First-principles data

According to RPBE on r2SCAN geometries, amorphous Cu<sub>50</sub>Ta<sub>50</sub> with one Cu atom replaced by Re (mean over sites) (remark: not checked against measurements; a learned potential made the glass; only 2 sites gave a value; sites were chosen for an easy hop of the host's atom) has a vacancy binding energy, E<sub>b</sub>, with a neighbouring Cu vacancy (positive if attractive) of 0.02 eV and a vacancy exchange barrier with a neighboring Cu vacancy of 0.69 eV.